POF3 [P-3m1] by PBE+D3 → lattice energy (E_latt) 38.9 kJ mol⁻¹
P₄S₃Br₂ [#11] by r²SCAN+D4 → lattice energy (E_latt) 107.4 kJ mol⁻¹